DFT results

formula; space group; functional; remark; calculated band gap E_g [eV]
orthorhombic Rh₅Sn₃; Cmmm; DFT (r2SCAN); -; 0.00
monoclinic Ca₃Y₄S₈; C2/m; hybrid DFT (HSE06); -; 0.00
monoclinic AgSnCl₆; C2/m; r²SCAN+rVV10; -; 0.62
tetragonal Sc₂S; P4/nmm; hybrid DFT (HSE06); -; 0.00
orthorhombic RbCuUTe₃; Cmcm; hybrid DFT (HSE06); -; 1.59
YSeS; P21/c; hybrid DFT (HSE06); -; 0.00
monoclinic Cs₃Fe₂Cl₈; C2/m; hybrid DFT (HSE06); -; 0.00
orthorhombic DyCoSi; Pnma; DFT (r2SCAN); 4f levels left out; 0.00